r2SCAN+D4+SOC gives Li2CaAg2P2 [R-3m] a density of states within about 0.2 eV of the Fermi level of 0.074 states/eV per atom. HSE06 predicts that PtCu [#141] has a density of states within about 0.2 eV of the Fermi level of 0.371 states/eV per atom and a mean Fermi velocity of 4.578 10⁵ m/s. LDA gives Co₅Ni [#189] a density of states within about 0.2 eV of the Fermi level of 0.892 states/eV per atom, a spin polarisation near the Fermi level of -59.62 % and a largest spin moment on one atom of 1.547 μB. r2SCAN-L predicts that Sr2CaGa2Ge2 [Immm] has a density of states within about 0.2 eV of the Fermi level of 0.273 states/eV per atom.